DFT results

Formula	Space group	Theory	Result
monoclinic WTaGeSi3	Cm	r2SCAN	density of states within about 0.2 eV of the Fermi energy 0.221 states/eV per atom
rhombohedral BaZnF4	R-3m	PBEsol	mass per unit volume 5.172 g/cm3; mean NN distance 2.224 Å; lattice parameter a 4.143 Å; c 18.06 Å; average distance from the Zn site to its 8 nearest neighbors 2.314 Å